DFT results

As diffusion along the Σ11 (113)[1-10] symmetric tilt grain boundary in fcc Rh by RPBE (remark: the same calculation in r2SCAN missed its lab check) -> migration barrier of the pair of substitutional As and a vacancy on Rh sites (along [1-10]) 1.14 eV, migration barrier of the pair of substitutional As and a vacancy on Rh sites (along [33-2]) 1.44 eV, migration barrier of the As interstitial or interstitialcy (along [1-10]) 1.87 eV, migration barrier of the As interstitial or interstitialcy (along [33-2]) 1.94 eV